{"formula": "RaSrTe2", "sg": "R-3m", "xc": "r²SCAN+rVV10", "cell volume per atom [A^3/atom]": 41.8}